2H-WSe₂, Moᵢ | DD-RSH-CAM | distance between Mo and its nearest neighbor Se in the +3 charge state 2.56 Å | distance between Mo and its nearest neighbor Se in the +2 charge state 2.58 Å | distance between Mo and its nearest neighbor Se in the +1 charge state 2.63 Å | distance between Mo and its nearest neighbor Se in the 0 charge state 2.42 Å | distance between Mo and its nearest neighbor Se in the -1 charge state 2.37 Å